DFT results

gaseous Ta(NEtMe), name: (ethylmethylamido)tantalum by PBE0-D3(BJ)//ωB97X-D3(BJ) (remark: the singlet is spin-contaminated, so the true gap is probably about twice this) -> electronic energy of the singlet relative to the triplet 0.31 eV
beta-Ga₂O₃ in #12, nickel-for-gallium substitution (Ni_Ga), Ga site, CN = 6 (O), d_avg = 2.00 Å, M = 0 μB (q = +1), 1 μB (q = 0) by HSE06 hybrid DFT (remark: the host also self-traps holes; such barriers missed their lab check, and real ones can be far lower) -> classical capture barrier from the configuration-coordinate curves (hole capture at charge 0) 0.00 eV, Marcus capture barrier (hole capture at charge 0) 0.00 eV
reaction Al(CH3CH(CH2)CH3)(N(CH3)2)* → Al(N(CH3)2)* + CH3CH(CH2)CH3* on Al/Sc-terminated Al3Sc(111) by harmonic transition-state theory on r2SCAN+rVV10//rev-vdW-DF2 (remark: the same calculation in rev-vdW-DF2 missed its lab check on barriers; the barrier may be too low, as DFT didn't follow the whole path) -> log10 of the forward rate constant in s⁻¹ (200 °C) -3.2, log10 of the forward rate constant in s⁻¹ (300 °C) -0.5, log10 of the forward rate constant in s⁻¹ (400 °C) 1.5, log10 of the backward rate constant in s⁻¹ (300 °C, per site at unit coverages) 3.2
bixbyite In2O3 in Ia-3, vacancy of In, charge +1, spin 1, on the In site with 6 O at a mean 2.19 Å, about C1 symmetry, nucleus: In with 6 O at 2.07 to 2.29 Å, 2.29 Å from the atom with the most spin by r2SCAN on HSE06 geometries (remark: a lower, rearranged state exists; the state is in doubt) -> net spin on the atom (in its Voronoi cell) -0.005 electrons
MgO in Fm-3m, Co on Mg's site, neutral, 3 unpaired electrons by r2SCAN + T-matrix and Boltzmann transport (remark: this method missed its lab check; leaves out scattering by the defect's spin or reorientation) -> threshold defect concentration (lowering the lattice thermal conductivity at 300 K by 10%) 5.4e+19 cm⁻³
ordered Hf₀.₅Zr₀.₅O₂ in #7, hydrogen–yttrium complex (Hᵢ–Y_Zr), polar o-phase, Hf/Zr on alternating (001) planes, q = -2, defect point group C1 by RPBE at r2SCAN's lattice -> bond length H-Hf (at the defect, 96-site cell, one k-point) 2.008 Å
amorphous InGaZnO4 (cooled at 270 K/ps), O atom (neighbours Ga at 1.87 Å (which has 4 O), Zn at 2.07 Å (3 O), Zn at 2.09 Å (4 O), Zn at 2.14 Å (5 O); 3.24 Å from the defect) at interstitial H (charge -1; as H on metal; nearest metals Zn at 1.7 Å, In at 1.8 Å, Zn at 2.9 Å, Ga at 3.2 Å and In at 3.4 Å) by r2SCAN meta-GGA (remark: such values missed their lab check; a learned potential made the glass; usually not the lowest form at this charge; includes a lasting rearrangement of the glass) -> quadrupole coupling C_Q of ¹⁷O 3.82 MHz, field-gradient asymmetry η 0.22
magnesium- and hafnium-codoped wurtzite GaN, with 8.33% and 8.33% of cation sites occupied, respectively, (0001) film, 0% epitaxial strain, one Ga₄₀Mg₄Hf₄N₄₈ SQS supercell, single-domain state by DFT (PBEsol) (remark: not checked against measurements) -> elastic constant C11 305 GPa, elastic constant C12 128 GPa, elastic constant C13 102 GPa, elastic constant C33 304 GPa, elastic constant C44 81 GPa
a 2-atom Cu cluster on Ir(111), unreacted with the surface by DFT (PBEsol) (remark: the same calculation in r2SCAN+rVV10 missed its lab check) -> energy of the heaped or upright form less the flat-lying form 2.24 eV
dissociation of GeF₃⁻ into GeF₂⁻ and F in the gas phase by ωB97M-V//ωB97X-D3(BJ) (remark: not checked against measurements) -> dissociation energy at 0 K 5.87 eV
gaseous CH3CH(CH3)NCHCH3, 10 Pa in 100 Pa of N2 by unimolecular rate theory on r2SCAN-D4//PBE0-D3(BJ) (remark: the same calculation in ωB97M-V missed its lab check on main-group rates; faster routes may be missing) -> log10 of an upper bound on the total one-step unimolecular decomposition rate in s⁻¹ (100 °C) -18.2, log10 of an upper bound on the total one-step unimolecular decomposition rate in s⁻¹ (200 °C) -10.1, log10 of an upper bound on the total one-step unimolecular decomposition rate in s⁻¹ (300 °C) -4.8, log10 of an upper bound on the total one-step unimolecular decomposition rate in s⁻¹ (400 °C) -1.1, temperature at which an upper bound on the total one-step unimolecular decomposition rate reaches 0.01 s⁻¹ 370 °C
aqueous [Te(C3H2O4)(OH)5]⁻, octahedral, singlet, ligand bound by 1 carboxyl O; ligand, in any protonation state: malonate by B3LYP-D4/C-PCM with no outer waters -> bond length from Te to the ligand's carboxyl O 2.078 Å, shortest bond length from Te to hydroxide 1.935 Å, longest bond length from Te to hydroxide 1.972 Å
O vacancy with added N near the amorphous HfO₂/amorphous InGa₃Zn₂O₈ interface, distance from interface 1 into the amorphous InGa₃Zn₂O₈: 0.7 Å by HSE06 hybrid DFT (remark: one site in one model; this method missed its lab check) -> isotropic N-14 hyperfine coupling of the atom with the most spin (charge state +2) 33.6 MHz
B2 AuZn in Pm-3m, r2SCAN structure by HSE06 + Boltzmann transport with a constant relaxation time (remark: the same calculation in r2SCAN missed its lab check on Hall coefficients for a constant mean free path; the lattice has imaginary phonons at 295 K in one or more functionals) -> ordinary weak-field Hall coefficient at 295 K (negative if electron-like) 0.147 ×10⁻¹⁰ m³/C
gas-phase dissociative ionization e⁻ + CoCl2(SMe2) → CoCl(SMe2)⁺ + Cl + 2 e⁻ by B2GP-PLYP-D3(BJ)//ωB97X-D3(BJ) (remark: not checked against measurements) -> thermochemical threshold energy at 0 K 10.83 eV
Al₃Nb in #139, randomly distributed Nb vacancies, D0_22 phase, defects on 48% of Nb sites, or 12.0 per 100 total sites by r2SCAN on PBEsol geometries (remark: a cell changed shape, which a film might not allow) -> rough share of the projected density of states at the Fermi level (on Al) 40 %, rough share of the projected density of states at the Fermi level (on Nb) 60 %
the reaction CH3CH* → CH2CH* + H* on Ru(10-11) by harmonic transition-state theory on optB88-vdW//rev-vdW-DF2 (remark: the same calculation in rev-vdW-DF2 missed its lab check on barriers) -> log10 of the forward rate constant in s⁻¹ (200 °C) 8.9, log10 of the forward rate constant in s⁻¹ (300 °C) 9.6, log10 of the forward rate constant in s⁻¹ (400 °C) 10.0, log10 of the backward rate constant in s⁻¹ (300 °C, per site at unit coverages) 7.4
3C-CSi in #216, tungsten-for-carbon substitution (W_C), q = +4, W relaxed into a vacancy–W_i-like complex, phonon–electron scattering omitted, n_def = 1 × 10^20 cm^-3 by r2SCAN + T-matrix and Boltzmann transport (remark: this method missed its lab check on dopants that give free carriers) -> mean phonon-defect scattering rate from the mass change alone (2 THz) 4.0 ns⁻¹, mean phonon-defect scattering rate from the mass change alone (3 THz) 50 ns⁻¹, mean phonon-defect scattering rate from the mass change alone (4 THz) 720 ns⁻¹, mean phonon-defect scattering rate from the mass change alone (6 THz) 140 ns⁻¹, mean phonon-defect scattering rate from the mass change alone (8 THz) 66 ns⁻¹, mean phonon-defect scattering rate from the mass change alone (12 THz) 78 ns⁻¹
NTa in #187, randomly distributed Ta vacancies, Ta-site fraction 6%, overall site fraction 2.9/100 by DFT (PBEsol) -> root-mean-square displacement of the atoms from their lattice sites 0.06 Å, largest principal strain against the perfect crystal at equal volume (in any cell, uncertain by up to 2 points) 1.0 %
formation of SiH₃SiH₂SiH₂* and HBr* from Si₃H₈* and Br* on the silicon-terminated TiSi(210) surface (indexed with b < c < a) by r2SCAN+rVV10//rev-vdW-DF2 (remark: the same calculation in rev-vdW-DF2 missed its lab check; an adsorbate has partly split; a lower path, on which other bonds change too, may exist) -> activation barrier from the separately adsorbed reactants 1.64 eV
aluminum (110) surface, bare before adsorption, with 17.8 × 10¹⁴ N atoms/cm² adsorbed, reaction 1/2 N2(g) → N(surface), 0.90 nm^2 surface supercell by r2SCAN+rVV10 (remark: this method missed its lab check; a rebuilt layer, which a real surface needn't reach) -> mean reaction energy (from zero up to this coverage) -2.43 eV, mean reaction energy (from 13.3 per nm² up to this coverage) -2.66 eV
interstitial O impurity at the (1 4̄ 0)/(1̄0 2̄ 7) asymmetric Σ51 boundary, 48.9°, in bcc Mo, MLFF-screened site, rank 3 out of 121 counting from the most stable, areal solute concentration 0.81 atoms/nm² by r2SCAN + Landauer transport (remark: this method missed its lab check on pure metals' clean boundaries; the solute changed the boundary's structure) -> specific resistance added to the clean boundary's 0.073 fΩ m², specific resistance 1.09 fΩ m², mean electron reflection probability (incident from the (1 -4 0) grain) 58.0 %, mean electron reflection probability (incident from the (-10 -2 7) grain) 55.9 %, Landauer conductance per area 0.5218 ×10¹⁵ S/m²
H-terminated Si(110) (one H per top-layer Si atom), surface Si atom (bonded to 2 Si, and to 2 F of the adsorbate; 1.1 Å above the adsorbate-free surface's top heavy atom) beside reacted F2 (split into 2 × F (on Si)), at a coverage of 0.80/nm² by HSE06 ΔSCF on r2SCAN+rVV10 geometries (remark: other products may be lower) -> core-level Si 2p3/2 binding energy (from the vacuum level of the adsorbate-free surface, calibrated to one measured line) 106.42 eV, core-level Si 2p3/2 binding-energy shift (relative to the substrate's own line) 2.46 eV
an N dangling bond (backed by two Si) near the interface of Si3N4 on Si(001), 0.0 Å into the Si from interface 2, total charge 0, reaction: N• + H2 → N-H + H by r2SCAN meta-GGA (remark: one path at one site in one model; the released atom ends up bonded, not free; the reactants have a lower arrangement; only H's modes are counted, with one too many at the saddle; not checked against measurements) -> zero-point correction to the forward barrier (with hydrogen) -0.043 eV, zero-point correction to the forward barrier (with deuterium) -0.030 eV, zero-point correction to the reverse barrier (with hydrogen) -0.091 eV, zero-point correction to the reverse barrier (with deuterium) -0.065 eV, zero-point correction to the reaction energy (with hydrogen) 0.048 eV, zero-point correction to the reaction energy (with deuterium) 0.034 eV